Simulation summary

PBEsol gives tetragonal Al₂CuCo in P4/mmm a cell volume per atom of 12 Å3/atom.

PBE+U gives cubic Cr₇SrO₁₂ in Im3̄ a cell volume per atom of 11 Å3/atom.